First-principles data

We ran HISS on an O dangling bond (backed by one Ge) with added H near the interface of GeO2 on Ge(001) (model 2) (4.3 Å deep in a-GeO2, measured from interface 2) (remark: one site in one model; shallow levels aren't counted; a lower structure may be missing; includes a wider rearrangement of the stack) and found that its single stable charge state over the full range of E_F in the Ge gap is 0.00 e.

We ran HSE06 on a Ge dangling-bond site (backing atoms Ge, Ge, O) with incorporated fluorine in the vicinity of the interface of SiO2 with (001)-oriented Ge (z = 0.6 Å into Ge, with z = 0 at interface 1) (remark: one site in one model; shallow levels aren't counted; a lower structure may be missing) and found that its single stable charge state over the full range of E_F in the Ge gap is 0.00 e.

We ran r²SCAN on the complex of F with a Ge dangling bond (three Ge neighbors) in the vicinity of the Ge(001)/Al2O3 interface (0.5 Å deep in Ge, interface 2, bottom Ge(001)/Al2O3 interface) (remark: one site in one model; shallow levels aren't counted; a lower structure may be missing; the defect moves or rebonds away from this site) and found that its single stable charge state over the full range of E_F in the Ge gap is 0.00 e.